With r2SCAN, we obtain for an In atom (bonded to 5 O and 1 H; to 6 O without the defect; 2.08 Å from the defect) at an O vacancy holding one H (charge +1; as H on metal; the missing O was bonded to 3 In and 1 Zn; nearest metals Zn at 1.9 Å, In at 2.2 Å, In at 2.4 Å, In at 2.6 Å and In at 3.5 Å) in amorphous In-Ga-Zn oxide (In:Ga:Zn = 2:1:1) (remark: not checked against measurements; a learned potential made the glass; without the cell's charged background, about 0.2 eV higher per unit of positive charge; with the core hole its sign may differ) an initial-state contribution to the In 1s binding energy shift from the average over In atoms in the defect-free film of -0.03 eV and an initial-state contribution to the In 1s binding energy shift, referenced to the same atom with no defect present of 0.33 eV.

With PBEsol on r²SCAN+rVV10 geometries, we obtain for a freestanding (001)-oriented monoclinic HfO$_{2}$ (P21/c) thin film with a thickness of 6 cation layers (surface loading of 2 HF for every 26 Å² of each face) (remark: not checked against measurements) a surface energy per unit area (mean of both faces, relative to the crystal and free HF at 0 K) of -0.69 J/m2, an E$_{form}$ from bulk monoclinic P21/c and free molecular HF at 0 K of -189.9 meV per cation and a [E(slab + n HF) − E(bare slab) − n E(HF)]/n of -1.968 eV.

With HSE06 (partly with r²SCAN force constants) + T-matrix and Boltzmann transport, we obtain for the F interstitial in zinc-blende SiC (q = +1, defect density 1×10²⁰ cm⁻³, RTA at 300 K, without phonon-carrier scattering) (remark: the same calculation in r2SCAN missed its lab check on dopants that give free carriers; the defect's scattering is probably a little low; may not be converged in the phonon mesh; from a small supercell, whose images affect the defect strongly; rough, as an atom is too loosely held to be harmonic) a phonon frequency at 50% cumulative lattice thermal conductivity of 4.0 THz and a MFP at the 50% point of the phonon thermal conductivity accumulation function of 790 nm.

With r²SCAN+rVV10, we obtain for a 4-atom aluminum cluster supported on hydroxylated α-Al$_{2}$O$_{3}$(0001) bearing 15.3 bridging OH per square nanometre (energetically preferred flat adsorption geometry) (remark: the flat form isn't level) a smallest Al-Al separation within the cluster of 2.59 angstrom, a shortest distance to a surface O atom of 2.10 angstrom, a net atomic charge summed over the cluster, Bader method of 0.45 e, a m$_{s}$ of the cluster (Hirshfeld, net) of 0.0 μ_B and an adhesion energy relative to the free cluster frozen in its supported geometry (positive = bound) of 1.86 eV.

With r²SCAN+rVV10, we obtain for a surface Zr atom (bonded to 8 O; 1.9 Å below the adsorbate-free surface's top heavy atom) beside intact adsorbed HCOOH on hydroxylated m-ZrO$_{2}$($\bar{1}$11) at a bridging OH coverage of 4.5 nm⁻² (at a coverage of 0.75/nm²) (remark: at best metastable, as a reacted form is lower; a bond of the surface opens) a smallest bond length d(Zr–O) of 2.08 angstrom and a maximum bond distance r$_{max}$(Zr–O) of 2.36 angstrom.

Calculations on an O atom (bonded to 1 In, 1 Ga and 1 Zn; 3.48 Å from the defect) at an O vacancy holding one H (charge -1; as H on metal; the missing O was bonded to 2 In and 1 Ga; nearest metals Zn at 1.7 Å, In at 2.0 Å, In at 2.5 Å, Zn at 3.0 Å and Ga at 3.5 Å) in a-InGaZnO$_{4}$ (cooling rate 270 K/ps) with r2SCAN (remark: not checked against measurements; a learned potential made the glass; it may ionize in a larger cell; metals trap two of the electrons, and in HSE06 such forms are almost never as stable as charge +1; without the cell's charged background, about 0.2 eV higher per unit of positive charge; with the core hole its sign may differ) yield an initial-state contribution to the O 1s binding energy shift from the average over O atoms in the defect-free film of 0.11 eV and an initial-state contribution to the O 1s binding energy shift, referenced to the same atom with no defect present of 0.08 eV.

With ωB97M-V//ωB97X-D3(BJ), we obtain for the gas-phase dissociative electron attachment e⁻ + SeMe(NHMe) → Se(NHMe) + CH3⁻ (remark: not checked against measurements) a thermodynamic energy threshold E$_{thr}$ at 0 K of 2.21 eV.

With rev-vdW-DF2, we obtain for TiBr adsorbed on the Si-terminated TiSi(210) surface (b < c < a) an adsorbate net charge from Bader charge analysis of 0.32 e, an adsorption-induced work function shift Δφ for a surface area of 0.97 nm² per adsorbate of -0.20 eV and a highest adsorbate normal-mode frequency (harmonic approximation) of 281 1/cm.

Calculations on the gas-phase dissociative ionization e⁻ + nHexNH2 → CH3CH2CH2CH2CH2CH2⁺ (rearranged) + NH2 + 2 e⁻ (parent molecule: hexylamine) with CCSD(T)//ωB97X-D3(BJ) yield a thermodynamic energy threshold E$_{thr}$ at 0 K of 10.51 eV.

With r²SCAN+rVV10, we obtain for Cr/1T-ZrS$_{2}$ monolayer with one upper-face S monovacancy (one Cr atom, no substrate) (saddle-point geometry for through-sheet diffusion) an out-of-plane position relative to the sheet center plane of -0.34 angstrom, a Bader charge of Cr of 0.71 e, a Hirshfeld moment on Cr of 3.44 μ_B, a total spin magnetic moment of 2 μ_B, a d$_{min}$(Cr–S) of 2.34 angstrom and a d$_{min}$(Cr–Zr) of 2.65 angstrom.

Calculations on an O atom (of a hydroxyl; neighbours Ga at 1.94 Å (which has 4 O), In at 2.23 Å (6 O), In at 2.36 Å (6 O); H at 0.984 Å; 0.98 Å from the defect) at interstitial H (charge -1; as a hydroxyl; nearest metals Ga at 2.6 Å, In at 2.6 Å, Ga at 2.6 Å, In at 2.7 Å and Ga at 3.1 Å) in amorphous oxide with a metal composition of In:Ga:Zn = 2:2:1 with r2SCAN (remark: such values missed their lab check; a learned potential made the glass; it may ionize in a larger cell; metals trap two of the electrons, and in HSE06 such forms are almost never as stable as charge +1) yield an electric quadrupole coupling constant C_Q of the O-17 nucleus of -5.21 MHz and an EFG asymmetry parameter η of 0.35.

Calculations on the splitting of an adsorbed H$_{2}$ molecule into 2 H adatoms on H-precovered Mo(321), initial H coverage 13.5 nm⁻² (periodic surface cell of 1.11 square nanometres) with RPBE//rev-vdW-DF2 yield an activation barrier relative to the adsorbed reactant of 0.09 eV, a reverse barrier height, E$_{b}$,rev, from products at infinite separation on the surface of 0.68 eV, a saddle-point energy with respect to the gaseous reactant of 0.14 eV and a change in apparent activation energy relative to the clean surface, both measured from the gas phase of 0.38 eV.

With r²SCAN+rVV10//rev-vdW-DF2, we obtain for the reaction CH$_{3}$CHNCH$_{3}$(a) → CH$_{3}$CNCH$_{3}$(a) + H(a) on IrSi(011), Si termination, b < a < c axis convention (remark: the same calculation in rev-vdW-DF2 missed its lab check) an activation barrier relative to the adsorbed reactant of 0.38 eV and a saddle-point energy with respect to the gaseous reactant of -1.59 eV.

Calculations on N in place of one Si atom 3.0 Å below the Co/Si-terminated CoSi(100) surface (N relaxes off the site) with rev-vdW-DF2 (remark: this method missed its lab check on pure metals; the clean slab may be magnetic; run without spin, though it may be magnetic) yield an E$_{form}$(N_Si) with respect to NH$_{3}$(g) − 3/2 H$_{2}$(g) and solid Si of 3.91 eV.

With DD-r²SCAN, we obtain for a complex of O-site S and a missing O atom in α-quartz SiO$_{2}$ (P3$_{2}$21) (spin magnetic moments of 1 and 0 μB in charge states +1 and 0, respectively, metastable in charge state 0) (remark: one charge is never the lowest (negative U); such barriers missed their lab check, and real ones can be far lower) a classical electron-capture energy barrier from the crossing of the configuration-coordinate curves, initial charge +1 of 0.91 eV and a ΔE$_{b}$ for e⁻ capture (Marcus), initial charge state +1 of 0.84 eV.

With optB88-vdW//rev-vdW-DF2, we obtain for the reaction Ru(C2H5)Cp(CO)2* → Ru(CH3CH)Cp(CO)2* + H* on Ru(0001) precovered with 1.9 (Cp) per nm² (1.59 nm² cell) (remark: the same calculation in rev-vdW-DF2 missed its lab check on clean surfaces' barriers) an activation barrier relative to the adsorbed reactant of 0.58 eV, a saddle-point energy with respect to the gaseous reactant of -2.12 eV and a change in apparent activation energy relative to the clean surface, both measured from the gas phase of 0.17 eV.